First-principles data

[DFT-r2SCAN] non-crystalline In–Ga–Zn oxide with [In]:[Ga]:[Zn] = 2:1:1, O atom (bonded to 2 In, 1 Ga and 1 Zn; 3.38 Å from the defect) at interstitial H (charge -1; as a hydroxyl; nearest metals Ga at 2.3 Å, Zn at 2.5 Å, In at 2.7 Å, In at 2.8 Å and Zn at 2.8 Å) (remark: not checked against measurements; a learned potential made the glass; it may ionize in a larger cell; metals trap two of the electrons, and in HSE06 such forms are almost never as stable as charge +1; includes a lasting rearrangement of the glass; without the cell's charged background, about 0.2 eV higher per unit of positive charge; with the core hole its sign may differ): O 1s BE shift (initial state only) vs. mean O BE of the defect-free film = 0.17 eV, change in the atom's initial-state O 1s binding energy on introducing the defect = -0.22 eV
[r2SCAN with semicore states] amorphous phase of InGaZnO4 (3 K/ps quench), In atom (bonded to 6 O at 2.10 to 2.37 Å), defect-free, melt-quenched sample 3 (remark: such values missed their lab check, which had only other elements; a learned potential made the glass): ¹¹⁵In NQCC (C_Q) = 189 MHz
[r2SCAN+rVV10] Cd-doped antipolar orthorhombic Pbca Hf0.5Zr0.5O2 with 3.12% Cd on the cation sites and 1.56% charge-compensating O vacancies on the O sites, fully relaxed, single Zr16Hf15CdO63 SQS: effective coordination number of O = 3.4, mean bond length at O sites = 2.139 Å
[r2SCAN+rVV10 with HSE06 band edges] α-SnO in P4/nmm, Cu on Sn's site, with the pure elements as reservoirs (remark: an unsure finite-size correction; not checked against measurements): formation energy (EF = Eg/2) = 1.55 eV, stable charge state q at midgap EF = 0.00 e